{"compound": "MgSe", "space_group": "Cmc2₁", "method": "DFT-HSE06", "computed least direct gap [eV]": 3.00, "experiment": "MgSe (zinc blende, F-43m): band gap = 4.05 eV (300 K)"}
{"compound": "dolomite-type BaSnB₂O₆", "method": "DFT-HSE06", "computed least direct gap [eV]": 6.02, "density [g/cm³]": 4.81, "energy above competing phases [meV/atom]": -17}
{"compound": "Ge₃TeSe₂", "space_group": "P3m1", "method": "DFT-HSE06", "computed least direct gap [eV]": 0.82}
{"compound": "La2MgSnO6", "space_group": "P21/c", "method": "DFT-HSE06", "computed least direct gap [eV]": 6.02}